First-principles data

formula, space group, system, method, remark, result
AuInO2, R-3m, -, SevenNet-l3i5+D3(BJ) (machine-learned potential), -, volume 15.1 Å³ per atom
MgCd3Zn2O6, Cm, "gallium-for-cadmium substitution (site 1 of 3), 1 out of 6", r²SCAN, -, theoretical widest gap in the density of states around EF 0.678 eV; theoretical HOMO-LUMO gap 0.000 eV
Pb4GeSe5, I4, -, r²SCAN, -, average electron effective mass 0.25 m0
Ti2Ge, P4/nmm, "(001) surface, 14.2 Å film", HSEsol, -, density of electronic states g(E) within roughly 0.2 eV on either side of the Fermi level 0.492 states/eV per atom
SrMgS2O8, R-3, "nitrogen-for-oxygen substitution (3-fold site), 1 out of 24", DSH, -, theoretical HOMO-LUMO gap 6.007 eV; total magnetization of the cell 1 Bohr magnetons; maximum site-projected spin moment 0.571 Bohr magnetons
In2Ga4P5As, P3m1, -, LDA, -, B0 79 GPa
Pd6SiSb2, P31m, "Bi substituting for Sb, 1 in 12", PBEsol, -, substitutional energy 0.56 eV
(100) Hf2Ir surface, I4/mmm, d_slab = 8.1 Å, PET-OMAD-S (machine-learned potential), -, surface energy per unit area 2.45 J/m^2
(010) Ca2Fe2Ge2N surface, C2/m, d_slab = 5.9 Å, HSE06, -, magnetic moment per atom 0.82 μ_B/atom
CsMnF4, P4/n, "neutral missing manganese atom, 24-atom supercell, referenced to the pure elements", r²SCAN, "doubtful: the cell, or its vacuum, may be too small for this result", E_f 8.68 eV
Sr2SbBr, -, "(001)-oriented film, ~10 Å thick ({100} of the parent cubic lattice), outermost Sb replaced by Bi", PBEsol, -, electron affinity χ 2.95 eV
(010) ordered Mg0.5Cd0.5Se surface, Cm, d_slab = 10.6 Å, r²SCAN, -, surface energy per unit area 0.46 J/m^2